Calculated properties

Compound	Symmetry	Case	Theory	Result
Ti2CoGa	P4/mmm, no. 123	Pd_Co, 1 of 8 replaced	HSE12	DOS near E_F (about ±0.4 eV) 0.408 states/eV per atom
InGaS2	P21/m	(010) surface, 11.0 Å film	HSE06	E_vac − E_CBM 3.38 eV